Formula  System  Method  Remark  Result
amorphous multicomponent oxide with In, Ga and Zn cations in a mole ratio of 2:3:1  O atom (bonded to 2 In and 1 Ga; 2.99 Å from the defect) at an O vacancy (charge +2; the missing O was bonded to 1 In, 1 Ga and 1 Zn; nearest metals Zn at 1.7 Å, Ga at 1.9 Å, In at 2.3 Å, Ga at 3.5 Å and Ga at 3.8 Å)  HSE06 on r2SCAN geometries  such values missed their lab check; a learned potential made the glass  quadrupole coupling C_Q of ¹⁷O 3.51 MHz
CuAu-I ordered In₀.₅Ga₀.₅As  Si_In-Hᵢ pair, In and Ga in alternate (001) planes (the real alloy is mostly random), charge 0, Cs symmetry, local vibrational mode: the 5th highest of 5  DFT (r2SCAN)  -  harmonic wavenumber 376 cm-1; harmonic wavenumber (³⁰Si in place of ²⁸Si at the defect's Si) 365 cm-1
near-interface interstitial H atom in the HfO₂-on-GaN(0001) stack  interface 2: amorphous HfO₂ on the (0001̄) N-terminated face of GaN, site 4.6 Å into the HfO₂, bonded to 1 O at q = +1, to 3 Hf at q = -1  hybrid DFT (HSE06)  one site in one model  net spin moment (charge state +1) 0.00 μB; length of the H atom's shortest bond, to O (charge state +1) 0.963 Å; intrinsic atomic orbital (IAO) charge of the H atom (charge state +1) 0.39 e
a shorted capacitor of polar (Pca21) Hf0.5Zr0.5O2 (001) between Si-ended CoSi2(001) electrodes  8 cation planes thick, ordered alloy, fluorite-type CoSi2 strained to fit the film, abrupt single-domain model, polarization counted from cubic fluorite, with 1/2 O removed and 1/2 F added for each outermost cation at its top interface  LDA on r2SCAN+rVV10 geometries  not checked against measurements; the electrode is strained by up to 5.1%; such voltages were far off in lab checks, mostly with the wrong sign  built-in voltage (top electron barrier minus bottom, at zero displacement field) -0.03 V
Si–N bond cleavage in Si(NH₂)(OH)₂-NHSiH₃ (a silicon nitride cluster model) by HF₂⁻ with NH₄⁺ in aqueous solution  3 extra explicit H2O, [preassociated etchant] = 1 M, associative mechanism  PBE0-D3(BJ)/SMD//B3LYP-D4  this method missed its lab check  Gibbs energy of the reactant complex relative to the separated reactants (25 °C) -10.0 kJ/mol; Gibbs energy of the first transition state relative to the separated reactants (Si-F forms, 25 °C) 23.4 kJ/mol; Gibbs energy of the first intermediate relative to the separated reactants (adduct, 25 °C) -27.8 kJ/mol; Gibbs energy of the second transition state relative to the separated reactants (H transfer, 25 °C) 15.3 kJ/mol; Gibbs energy of the second intermediate relative to the separated reactants (adduct, 25 °C) -4.1 kJ/mol; Gibbs energy of the third transition state relative to the separated reactants (H transfer, 25 °C) 5.0 kJ/mol
sinoite (Si₂N₂O)  Bi_Si, N↑ − N↓ equivalent to 0 μB at q = -1 and 1 μB at q = -2  hybrid DFT (HSE06)  it has rearranged away from the named sites; one charge is never the lowest (negative U); such energies were too low in their lab check  vertical photoionization energy (electron release from charge -2) 1.85 eV; vertical emission energy if radiative (hole capture at charge -2) 4.74 eV
aqueous cleavage of the Si-O bond of Si(OH)3-OAs(OH)2 (a cluster model of arsenic-doped oxide) by HF with H3PO4  3 extra explicit H2O, [preassociated etchant] = 1 M, associative mechanism  PBE0-D3(BJ)/SMD//B3LYP-D4  this method missed its lab check  Gibbs energy of the reactant complex relative to the separated reactants (25 °C) 3.3 kJ/mol; Gibbs energy of the first transition state relative to the separated reactants (Si-F forms and H transfer, 25 °C) 47.3 kJ/mol; Gibbs energy of the first intermediate relative to the separated reactants (adduct, 25 °C) 19.0 kJ/mol; Gibbs energy of the second transition state relative to the separated reactants (H transfer, 25 °C) 20.2 kJ/mol; Gibbs energy of the second intermediate relative to the separated reactants (adduct, 25 °C) 22.6 kJ/mol; Gibbs energy of the third transition state relative to the separated reactants (Si-O breaks, 25 °C) 33.5 kJ/mol
gaseous C2F5  name: pentafluoroethyl radical  binary-encounter-Bethe (BEB) theory on G0W0 levels//ωB97X-D3(BJ)  this method missed its lab check  peak total electron-impact ionization cross section 8.71 Å²
GaP  V_P-Hᵢ pair, charge -1, Cs symmetry, local vibrational mode: the highest of 3, mainly a stretch of Ga-H  DFT (r2SCAN)  rough, as the stretch pulls hard on its neighbours  harmonic wavenumber 1583 cm-1; harmonic wavenumber (64-site cell, one k-point) 1583 cm-1; harmonic wavenumber (D in place of the defect's H) 1128 cm-1
polar orthorhombic Hf₀.₅Zr₀.₅O₂ (space group Pca2_1) with 6.25% of the cations replaced by La and 6.25% by Ta  (001) film biaxially strained by 0%, one Hf₁₄Zr₁₄La₂Ta₂O₆₄ SQS, P reversal in 32 f.u., lowest path found, path unconstrained  DFT (LDA)  not checked against measurements; its saddle is one of uniform reversal  switching barrier 25.6 meV per formula unit
amorphous Ga-Zn oxide (Ga:Zn = 1:1)  Zn atom (bonded to 4 O at 1.89 to 2.01 Å), defect-free, quenched sample 4  LAK on r2SCAN geometries  such values missed their lab check; a learned potential made the glass  quadrupole coupling C_Q of ⁶⁷Zn -18.3 MHz
near-interface Ge vacancy, HfO₂/SiO₂ on (001) Si₀.₇₅Ge₀.₂₅ strained to the Si lattice  IF 4, lower (001) Si₀.₇₅Ge₀.₂₅ face against SiO₂, depth 7.3 Å in Si₀.₇₅Ge₀.₂₅, NN: 1 Ge, 3 Si  HISS  one site in one model; a nearby site is lower; a lower state of another sort isn't counted; the defect moves or rebonds away from this site; not converged with the cell's size; the same calculation in HSE06 missed its lab check  transition level above valence band of Si0.75Ge0.25 (+1/0) 0.21 eV